1. InGaZnO4 (amorphous, low density, 4.75 g/cm³), In atom (neighbours O at 2.07, 2.13, 2.13, 2.17 and 2.17 Å; nearest metal Ga at 2.98 Å; 4.66 Å from the defect) at an O vacancy holding one H (charge 0; as H on metal; the missing O was bonded to 2 Ga and 1 Zn; nearest metals Zn at 1.7 Å, Ga at 1.7 Å, Ga at 2.7 Å, Ga at 3.6 Å and In at 3.8 Å): r2SCAN (remark: a learned potential made the glass; it may ionize in a larger cell; this form is never the stable one in HSE06) s-orbital spin population in the atom's PAW sphere 0.004 electrons, p-orbital spin population in the atom's PAW sphere -0.001 electrons, on-site d spin population (PAW sphere) 0.000 electrons